A surface N atom (bonded to 2 H and Si, and to Ga of the adsorbate; donating an H bond to N; level with the adsorbate-free surface's top heavy atom) beside the adsorbed product of the step N-GaEt2* + NH3 → N-GaEt(NH2)* + C2H6 (earlier: GaEt3 binds at N-H and loses Et as C2H6) on β-Si₃N₄(0001) surface with 6.0 NH₂ and 6.0 NH groups per nm² (0.67 nm⁻² coverage) was studied in PBEsol ΔSCF on r2SCAN+rVV10 geometries (remark: its lab check passed, but had no case like this; the product may have lower forms), where its N 1s binding energy (referenced to the vacuum level of the adsorbate-free surface, calibrated to one measured line) equals 402.98 eV and its XPS chemical shift of N 1s from the substrate component equals 2.43 eV.

Within HSE06 ΔSCF on r2SCAN+rVV10 geometries, an N atom (in C4H14N3Zr; bonded to 2 H and Zr; accepting an H bond from O) of the adsorbed product of the step O-Zr(NMe2)3* + NH3 → O-Zr(NH2)(NMe2)2* + HNMe2 (earlier: Zr(NMe2)4 binds at O-H and loses NMe2 as HNMe2) on (101) face of alpha-cristobalite SiO₂ carrying 4.9 hydroxyls per square nanometre as single silanols (0.61 nm⁻² coverage) (remark: its lab check passed, but had no case like this; the product may have lower forms) is found to have a N 1s binding energy (referenced to the vacuum level of the adsorbate-free surface, calibrated to one measured line) of 403.36 eV.